Pd(111) [Fm-3m] with a NiSi2(111) [Fm-3m] overlayer / r2SCAN+rVV10 / work of separation per unit area 4.11 J m⁻² / minimum atom–atom distance between film and substrate 2.22 Å / ΔΦ (NiSi2 relative to Pd) -0.74 eV
SrBi2Ta2O9(110) [Cmc21] with a Cu3Sn(001) [Pmmn] overlayer / r2SCAN+rVV10 / minimum atom–atom distance between film and substrate 1.93 Å / interface dipole potential step ΔV 0.35 eV
Ag(111)/Sr2TiO4(001) / r2SCAN+rVV10 (remark: this method failed a lab check: a work of adhesion's change between two substrates) / interface separation energy 0.71 J m⁻² / Wad (capped at 2γ_metal) 0.71 J m⁻² / wetting angle 115 degrees
ZnTe(110) [F-43m] on a Te(10-10) [P3121] substrate / r2SCAN+rVV10 with HSE06 band edges / valence band discontinuity ΔEv (positive if higher in ZnTe) -0.17 eV / conduction band discontinuity ΔEc (positive if higher in ZnTe) 1.45 eV
N_As or N_P at the In0.5Ga0.5As/InP(001) interface, 1.43×10¹⁴ cm⁻² / r2SCAN / segregation energy from bulk InP -0.01 eV / segregation energy from bulk In0.5Ga0.5As -0.11 eV / dopant energy in bulk In0.5Ga0.5As relative to bulk InP 0.11 eV / band offset shift (In0.5Ga0.5As − InP) -0.01 eV
MoSe2(0001) [P63/mmc] with a ZrAl3(001) [I4/mmm] overlayer / r2SCAN+rVV10 (remark: this method failed a lab check: work of separation) / work of separation per unit area 0.83 J m⁻²
Sr3SnO(100) [Pm-3m] with a NiGe(001) [Pnma] overlayer / r2SCAN+rVV10 / work of separation per unit area 1.83 J m⁻² / minimum atom–atom distance between film and substrate 3.03 Å / ΔΦ (NiGe relative to Sr3SnO) 1.70 eV
a-HfSiO4/crystalline Os3Ta interface / r2SCAN (remark: a learned potential made the glass) / work function of the metal surface exposed by separating the interface 4.662 eV / unrelaxed Wad 2.152 J m⁻²